{"formula": "Rb₂O₆BrCl", "sg": "Cm", "xc": "DFT (PBEsol)", "volume [Å³ per atom]": 17.5}